Compound  System  Method  Remark  Result
P-4m2 AlInAs2(100) [zincblende (110)] on P42/nmc ZrO2(100)  -  r2SCAN+rVV10  -  W_sep 1.07 J/m^2; d_min (film–substrate) 1.72 Å; interfacial dipole 2.33 eV
Gd/AlSb(001) Schottky junction  -  r2SCAN  -  specific interfacial energy -1.98 J/m^2
CdSe0.0625S0.9375–Mg0.4375Cd0.5625S heterointerface, pseudomorphic on CdSe0.0625S0.9375(001)  -  HSE06 with spin–orbit coupling  -  conduction band offset ΔEc (positive if lower in CdSe0.0625S0.9375) 0.550 eV; valence band offset ΔEv (positive if lower in Mg0.4375Cd0.5625S) 0.309 eV; computed band gap Eg of CdSe0.0625S0.9375 2.037 eV; computed band gap Eg of Mg0.4375Cd0.5625S 2.895 eV
NiSi/Si(100) Schottky junction, with B segregated at the interface  -  r2SCAN  -  specific interfacial energy 1.37 J/m^2
Mg0.8125Hg0.1875Se–Hg0.25Zn0.125Mg0.625Se heterointerface, pseudomorphic on Mg0.8125Hg0.1875Se(001)  -  HSE06 with spin–orbit coupling  -  conduction band offset ΔEc (positive if lower in Mg0.8125Hg0.1875Se) -0.195 eV; valence band offset ΔEv (positive if lower in Hg₀.₂₅Zn₀.₁₂₅Mg₀.₆₂₅Se) -0.228 eV; computed band gap Eg of Mg0.8125Hg0.1875Se 2.466 eV; computed band gap Eg of Hg₀.₂₅Zn₀.₁₂₅Mg₀.₆₂₅Se 2.043 eV
Amm2 KNbO3(100) on Cmc21 SrBi2Ta2O9(100)  -  r2SCAN+rVV10  -  d_min (film–substrate) 2.14 Å
Th(110)/AgAlS₂(101)  -  r2SCAN+rVV10 with HSE06 band edges  this method failed a lab check: a barrier's change between two metals on one substrate  n-type Schottky barrier height 0.75 eV; p-type Schottky barrier height 2.44 eV
Nb₂B₃(010)/SrZnO₂(101) stack  -  r2SCAN+rVV10  -  d_min (film–substrate) 2.04 Å; interfacial dipole 2.31 eV
Pm-3m ZrRu(110) on P63/m Si3N4(10-10)  -  r2SCAN+rVV10  -  d_min (film–substrate) 2.12 Å; interfacial dipole -0.89 eV
SrPd₂(100)/Bi(0001) stack  -  r2SCAN+rVV10  -  W_sep 1.50 J/m^2; d_min (film–substrate) 2.69 Å; CPD -0.28 eV
InGaAs₂(112) [zincblende (110)] on Ge(110), fit 3  -  r2SCAN+rVV10 with HSE06 band edges  not checked against measurements  valence band offset ΔEv (positive if lower in Ge) -0.45 eV; conduction band offset ΔEc (positive if lower in Ge) -0.56 eV
Ge–Zn₀.₆₈₇₅Cd₀.₃₁₂₅S₀.₈₇₅Te₀.₁₂₅ heterointerface, pseudomorphic on Ge(110)  -  HSE06 with spin–orbit coupling  -  valence band offset ΔEv (positive if lower in Zn₀.₆₈₇₅Cd₀.₃₁₂₅S₀.₈₇₅Te₀.₁₂₅) 1.555 eV; computed band gap Eg of Ge 0.716 eV; computed band gap Eg of Zn₀.₆₈₇₅Cd₀.₃₁₂₅S₀.₈₇₅Te₀.₁₂₅ 2.149 eV
TiO₂(100) [P4₂/mnm]/CaTe(100) stack  -  r2SCAN+rVV10  -  W_sep 0.80 J/m^2; d_min (film–substrate) 2.29 Å; interfacial dipole 0.70 eV
I-42d CuInS2(110) on P-4m2 Ga2AsP(100) [zincblende (110)]  -  HSE06  not checked against measurements  valence band offset ΔEv (positive if lower in Ga₂AsP) -0.32 eV; conduction band offset ΔEc (positive if lower in Ga₂AsP) -0.89 eV
crystalline AuTi/Al₂O₃ interface  -  r2SCAN  a learned potential made the glass; this method failed its lab check  effective workfunction Φ_eff 4.005 eV
HgCdTe₂(100) [zincblende (110)] on LiBr(100)  -  r2SCAN+rVV10 with HSE06 band edges  -  valence band offset ΔEv (positive if lower in LiBr) 1.74 eV; conduction band offset ΔEc (positive if lower in LiBr) -3.96 eV
P-62m TaN(10-11) on Cmc21 Ca3Ti2O7(100)  -  r2SCAN+rVV10  this method failed a lab check: work of separation  W_sep 1.70 J/m^2
Si(001)/NiSi(010) heterointerface with Ga atoms occupying Si sites  1.69×10¹⁴ per cm²  HSE06  an idealized interface; the same calculation in r2SCAN failed its lab check  ΔE vs. main interface site (Si site, Si interior) 1.23 eV; site energy when replacing a host atom in the third silicon atomic layer, with the main interface site taken as zero 0.74 eV; ΔE (substituting for Si in NiSi atomic layer 2, relative to the main interface site) 0.00 eV; energy of the impurity replacing Si in the third atomic layer of NiSi with respect to the main interface site 0.08 eV; energy change on moving the impurity from the main interface site to the Si site in the bulk of NiSi 0.23 eV
Pm-3m ErMg(100) on Fm-3m Co(100)  -  r2SCAN+rVV10  -  W_sep 3.20 J/m^2; d_min (film–substrate) 2.52 Å; CPD -1.42 eV
interface between Mg₀.₈Si₀.₂O₁.₀₃N₀.₁₁ and 4H-SiC  -  r2SCAN  a learned potential made the glass  volumetric mass density of the gate dielectric 2.801 g/cm³; insulator's high-frequency relative permittivity ε∞ 2.802
Aem2 Ta3S2(010) on P-43m Cu3NbS4(110)  -  r2SCAN+rVV10 with HSE06 band edges  this method failed a lab check: a barrier's change between two metals on one substrate  n-type Schottky barrier height 1.73 eV; p-type Schottky barrier height 0.84 eV
Si₀.₅Ge₀.₅ on (110) Si with As substitution for either Ge or Si at the interface  0.6×10¹⁴ per cm²  r2SCAN  the alloy is an ordered stand-in  E(impurity at interface) − E(impurity in bulk Si) -0.01 eV; impurity segregation energy (interface minus bulk Si₀.₅Ge₀.₅) 0.03 eV
I-42d MgGeAs2(001) on Pnma SrHfO3(010)  -  r2SCAN+rVV10 with HSE06 band edges  -  valence band offset ΔEv (positive if lower in SrHfO₃) 2.98 eV; conduction band offset ΔEc (positive if lower in SrHfO₃) -1.25 eV
crystalline Pt₃W/Al₂O₃ interface, with 2 interfacial O atoms per nm²  -  r2SCAN  a learned potential made the glass  work function of the separated electrode 5.816 eV; unrelaxed W_sep 2.265 J/m^2
Nb3Rh on In2AsP(001)  -  r2SCAN with HSE06 band edges  this method failed its lab check  n-type Schottky barrier height -0.02 eV; p-type Schottky barrier height 0.77 eV
PbO(100)/InAs(110) stack  -  r2SCAN+rVV10  -  W_sep 0.27 J/m^2; d_min (film–substrate) 3.61 Å; interfacial dipole -0.29 eV
ZrSi₂/Si(100) Schottky junction, with Ca segregated at the interface  -  r2SCAN with HSE06 band edges  this method failed its lab check  n-type Schottky barrier height 0.42 eV; p-type Schottky barrier height 0.70 eV
Fe₃C(110)/Mg₃Sb₂(101̄1) stack  -  r2SCAN+rVV10  this method failed a lab check: work of separation  W_sep 1.64 J/m^2
P4/mcc TaTe4(100) on C2/c SrSiO3(10-1)  -  r2SCAN+rVV10  -  d_min (film–substrate) 2.37 Å; interfacial dipole 0.51 eV
Ru(101̄1)/ZnO(101̄0) stack  -  r2SCAN+rVV10  this method failed a lab check: work of separation  W_sep 1.96 J/m^2
Nb(110)–MoSi₂(101) interface  -  r2SCAN+rVV10  this method failed its lab check  W_sep 4.14 J/m^2; metal–substrate work of adhesion Wa (not exceeding 2σ_metal) 4.14 J/m^2; contact angle θ 48 degrees
Tl(0001) on La2SiO5(100) (X1 oxyorthosilicate structure)  -  r2SCAN+rVV10 with HSE06 band edges  -  n-type Schottky barrier height 2.53 eV